Calculated properties

Au2CdSiSe2STe (Cm) was studied in r²SCAN, where its mean electron effective mass equals 0.60 electron masses.
Ge1 O8 Si1 Sn2 (Cmm2) (lattice parameters set to HfSn2SiO8 values) was studied in DD-PBE0, where its calculated smallest direct gap equals 2.835 eV.
Within rMS-RPBEl, Ag2 Al1 In1 O4 (P-3m1) is found to have a formation energy of -1.28 eV per atom.
Within HSE06, Cd1 Li2 Sn1 (F-43m) is found to have a formation energy of -0.36 eV per atom.
Experiment gives unstrained Mn3 Si1 (DO3, Fm-3m) an ordered moment of 0.19 μB (for Mn, A,C site). Within WC, Mn3 Si1 (Pm-3n) (lattice parameters set to Mo3Si values) is found to have a density of states within about 0.2 eV of the Fermi level of 1.832 states/eV per atom, a spin polarisation near the Fermi level of 44.24 % and a largest spin moment on one atom of 1.829 μB.
Within PBEsol+U, Pb2MnTeO6 (Fm-3m) (remark: not the ground state) is found to have a volume of 13.1 Å³ per atom.
Within LDA, Sn2 Te6 Zr1 (C2/m) is found to have a volume of 30.0 Å³ per atom.
Measurements on LiInSe2 (Pna21) find a refractive index of 2.5228 (single crystal, at 500 nm, least principal value, as-grown crystal, n_X). chalcopyrite LiInSe2 was studied in GGA-PBEsol, where its lowest optical phonon at the zone centre (negative if imaginary) equals 57.97 cm⁻¹, its mean electronic relative permittivity equals 6.066, its long-wavelength refractive index (mean over directions) equals 2.463 and its birefringence (extraordinary less ordinary index) equals 0.083.
Within r²SCAN, cubic Cs2HfBr6 is found to have a lowest optical phonon at the zone centre (negative if imaginary) of 31.64 cm⁻¹, a mean electronic relative permittivity of 3.140, a long-wavelength refractive index (mean over directions) of 1.772 and a birefringence (extraordinary less ordinary index) of 0.000.
Within GGA-PBEsol, Au1 Mg4 (I4/mmm) (remark: without LO-TO splitting) is found to have a highest zone-center phonon frequency of 273 cm⁻¹.
Within optB86b-vdW, RbKZn2P2 (P-3m1) is found to have a formation energy of -0.49 eV per atom.
Cu1 Rh1 Si2 Ti1 (I-4m2) was studied in GGA-PBEsol, where its calculated band gap equals 0.00 eV.